DFT results

Crystal  Symmetry  Case  Functional  Remark  Result
Ta5NbAs3P3  P3m1  S substituting for P (site 1 of 3), 1 in 9  DFT (PBEsol)  -  substitution energy -0.17 eV
hexagonal Nb4AlC2As  P-6m2, No. 187  neutral point defect Va_Nb (site 1 of 2), periodic cell with 32 atoms  r2SCAN meta-GGA  -  N(E) within ~0.4 eV of E_F 0.362 states/eV per atom
orthorhombic ordered InP0.5As0.5  Pmm2, No. 25  neutral point defect Va_P (site 2 of 3), periodic cell with 32 atoms  optB88-vdW  -  computed energy separation between the highest filled and lowest empty states 0.000 eV
orthorhombic Cd5ZnSe5Te  Pmm2, No. 25  -  HISS  -  computed largest spacing between adjacent energy levels near the Fermi level 1.683 eV; computed energy separation between the highest filled and lowest empty states 1.683 eV
Li2RaGeSe4  I-42m  -  DFT (PBEsol)  -  cell volume per atom 26.0 Å³/atom
monoclinic La4SnPTe2  P2/m, No. 10  neutral point defect Va_La (next to 2 P, 1 Sn and 3 Te), 32-atom supercell, elemental reference states  PET-OMat-S (machine-learned potential)  -  E_f 3.41 eV
tetragonal trimolybdenum phosphide (Mo3P)  I-42m, No. 121  -  HSE06 hybrid DFT  -  N(E) within ~0.4 eV of E_F 0.545 states/eV per atom
rhombohedral La8GeTe4S3  R-3m, No. 166  neutral point defect Va_Te (site 1 of 2), 32-atom supercell, elemental reference states  DFT (PBEsol)  -  E_f 3.64 eV
C54-titanium disilicide  -  point defect Ag_Ti, 1-in-12 replacement  r2SCAN+SOC  -  N(E) within ~0.4 eV of E_F 0.340 states/eV per atom
ZrTi3Mn2  P4/mmm  Fe substituting for Mn, 1 in 8  MS-PBEl  doubtful: it includes the strain energy of another functional's geometry  substitution energy -0.42 eV
cubic La6Al2NO  Fm-3m, No. 225  -  BEEF-vdW  -  N(E) within ~0.4 eV of E_F 0.644 states/eV per atom
tetragonal FrNa2AsS4  I-42m, No. 121  (100) facet, 7.2 Å thick  DFT (PBEsol)  -  electron affinity (EA) 3.43 eV